TiTaNb2C2 in P3m1 was studied in HSE06, where its D(E) averaged from about 0.2 eV below to about 0.2 eV above EF equals 0.483 states/eV per atom. Pt2Mo in Immm (-0.5% uniaxial strain along [100]) was studied in r²SCAN+rVV10, where its D(E) averaged from about 0.2 eV below to about 0.2 eV above EF equals 0.598 states/eV per atom and its ⟨vF⟩ equals 5.424 10⁵ m/s.